Computed values

compound, symmetry, case, functional, remark, ΔEf(q = +2) with the Fermi energy at the VBM [eV], ΔEf(q = +1) with the Fermi energy at the VBM [eV], ΔEf(q = 0) with the Fermi energy at the VBM [eV]
Ga2Mg2SeS4, No. 164, "V_Se center, growth conditions most conducive to defect formation", r2SCAN+rVV10 with HSE06 band edges, further charges may be stable, -0.31, 0.89, 2.20